When F on O's site next to Nb on Zr's site in monoclinic ZrO2 (P21/c) (charge +1, spin 1/2, on the O site with 3 Zr at a mean 2.09 Å, about C1 symmetry, nucleus: Zr with 7 O at 2.05 to 2.29 Å, 3.37 Å from the atom with the most spin) is calculated with r2SCAN on HSE06 geometries (remark: not checked against measurements), the quadrupole coupling eQVzz/h of ⁹¹Zr is -25.3 MHz.